DFT results

ordered Hf0.5Ti0.5O2 (P-421m, #113), (001) in-plane biaxial strain of +1% by DFT-PBEsol -> average high-frequency dielectric constant 6.115, long-wavelength refractive index n∞ averaged over polarisation directions 2.473, birefringence Δn (ne − no) 0.154 [measured: Hf0.5Ti0.5O2 (orthorhombic, Pbcn): refractive index 2.08 (film, at 550 nm, as deposited, XPS Hf:Ti 0.48:0.52)]